DFT results

NiRuF6 (P312), -3% uniaxial strain along [1-100], other dimensions held / r²SCAN / net magnetic moment μ: 0.50 μ_B/atom